The (010) surface of FeCo5Al6 (Cmmm) (ending in Co2Al2 over FeCoAl2) was studied in r²SCAN, where its surface energy equals 2.47 J/m2.